At the hybrid DFT (HSE06) level, monoclinic AlLa2O6Sc (space group C2/m) shows a calculated band gap of 5.49 eV.
According to DFT (r2SCAN), CsCrSe2 (space group R-3m) has a harmonic mean of the directional hole effective masses of 0.861 m₀ and a maximum atom-resolved spin moment of 2.979 Bohr magnetons.
At the HSEsol level, rhombohedral AuPSeTe (space group R3m) shows a calculated lowest direct bandgap of 0.302 eV.
According to GFN1-xTB (tight binding), orthorhombic ordered Si0.5Ge0.4Sn0.1 (space group Imm2) (under uniaxial strain of +2.4% in the [001] direction) has a strain energy of 3.062 meV atom⁻¹ and a uniaxial normal stress (compression negative) of 1.767 GPa.
At the MACE-MPA-0 (machine-learned potential) level, quaternary Heusler CoMnRhSn (space group F-43m) shows a K0 of 174 GPa.
According to MACE-MPA-0 (machine-learned potential), HfTiAu2Cu2In2 (space group I-4) has an elastic stiffness constant C44 of 34.36 GPa, a Poisson's ratio (Hill) of 0.389, a polycrystalline longitudinal sound velocity of 3.291 km s⁻¹, a transverse sound velocity vt of the polycrystalline aggregate of 1.403 km s⁻¹ and a Debye temperature from elastic constants of 180.2 K.
At the BEEF-vdW level, HfZr3Si8 (space group P-1) (remark: doubtful: it includes the strain energy of another functional's geometry) shows a formation energy of -0.61 eV atom⁻¹.
At the HSE06+D3(BJ) level, monoclinic Hf2Se7TeZr2 (space group Cm) shows a calculated band gap of 0.36 eV.